Computed values

crystal, symmetry, system, method, remark, result
niobium adatom on copper (111), -, -, r2SCAN+rVV10, this method missed its lab check on barriers, activation energy for adatom hopping along the easiest direction 0.021 eV
gaseous Rh(acac)(chd), -, "name: (acetylacetonato)(1,3-cyclohexadiene)rhodium", binary-encounter-Bethe (BEB) theory on G0W0 levels//ωB97X-D3(BJ), not checked against measurements, maximum total ionisation cross section by electron impact 39.8 Å²; E(σ_max) for electron-impact ionization 74 eV
F on N's site with added H near the interface of Si3N4 on the polar faces of GaN, -, "1.2 Å into the GaN from interface 1, the Ga face, (0001), of GaN against Si3N4", r²SCAN, one site in one model; its depth differs with its charge; not checked against measurements, "energy required to remove the H atom to a free neutral atom at fixed defect charge +2 1.70 eV; binding energy of H in the p-type limit (EF at the GaN VBM, free-atom reference, positive if bound) 3.45 eV; H removal energy referenced to the free atom at EF = (Ec + Ev)/2 of GaN (positive if bound) 2.27 eV"
hydroxylated (-111) face of monoclinic-phase HfO2 with singly coordinated OH at 2.3 nm⁻² and bridging OH at 2.3 nm⁻², -, "band of the bend of OH bonded to two Hf (the 6th highest in wavenumber of 7 such; 2 modes per cell) at the reacting site before the step O-H* + O-Hf(OH)3* → (O)2Hf(OH)2* + H2O (earlier: HfCl4 binds at O-H and loses Cl as HCl, then H2O replaces the grafted group's Cl with OH, releasing HCl (three times)), 1.3 nm² cell", r2SCAN+rVV10, -, contribution of the assigned motion to the band 34 %
ZrSiO4, I41/amd, "N_O–Y_Zr center, charge 0, spin 1, about Cs symmetry, nucleus: O with 1 Si at 1.60 Å and 2 Zr at 2.14 to 2.28 Å, 2.7 Å from the atom with the most spin, mean of 2 alike", DD-PBE0 on HSE06 geometries, "the sign means little, as η is near 1", ¹⁷O NQCC -2.46 MHz
sphalerite (ZnS), -, "P_S defect, net spin 0 μB at charge +3 and 1 μB at charge +2", HSE, "it has rearranged away from the named sites; one charge is never the lowest (negative U); one vibration describes it poorly; such barriers missed their lab check, and real ones can be far lower", "classical barrier to hole trapping by the defect in charge state +2, from configuration-coordinate curves 0.67 eV"
wurtzite Al0.75Sc0.25N with Ti on 8.33% of the cation sites and C on 8.33% of the anion sites, -, "stress-free, one quasi-random Al32Sc12Ti4C4N44 cell, lowest unconstrained path found for polarization reversal in 48 formula units", HSE06 on r2SCAN+rVV10 geometries, -, theoretical band gap (at the transition state) 3.33 eV
anatase TiO2, I41/amd, "Co on Ti's site, net spin 2 μB at charge +1 and 1 μB at charge 0", HSE, the same atoms are lower as another defect; the host also self-traps holes; such energies were too low in their lab check, optical ionization energy (vertical) for hole detrapping from charge +1 1.99 eV